Simulation summary

reaction PH2F⁺(g) → PHF(g) + H⁺(g) by ωB97M-V//ωB97X-D3(BJ) (remark: not checked against measurements) -> fragmentation energy at 0 K 6.78 eV
gaseous TiI, name: titanium monoiodide by B2GP-PLYP-D3(BJ)//ωB97X-D3(BJ) (remark: not checked against measurements) -> IE_ad 6.75 eV, EA_ad 1.28 eV